Ir4CuAl5 in P4/mmm, #123 by HSE => density of states within about 0.2 eV of the Fermi level 0.171 states/eV per atom